Computed values

crystal; space group; system; method; remark; result
BaMoPO6; No. 149; -; vdW-DF-cx; -; largest local spin magnetic moment μ_spin 0.716 μ_B
PbMn4Se2Te3; No. 119; -; mBEEF; -; largest local spin magnetic moment μ_spin 4.516 μ_B
CuFeCl3I; No. 1; -; HSE; not the ground state; largest local spin magnetic moment μ_spin 3.936 μ_B
Tl2CrFCl3; No. 71; -; r2SCAN+rVV10; -; largest local spin magnetic moment μ_spin 3.284 μ_B
RbK2CoF5; No. 127; -; r²SCAN; -; largest local spin magnetic moment μ_spin 2.700 μ_B
WTiV2O8; No. 8; -; HSE; -; largest local spin magnetic moment μ_spin 1.940 μ_B
SrMnIn3; No. 221; uniaxial strain ∥ [001]: +1%; DFT-LDA; -; "largest local spin magnetic moment μ_spin 1.994 μ_B; E_strain 1.274 meV atom⁻¹; σ_uniaxial (tensile > 0) 1.594 GPa"
NiSeO4; No. 63; -; optPBE-vdW; not the ground state; largest local spin magnetic moment μ_spin 1.592 μ_B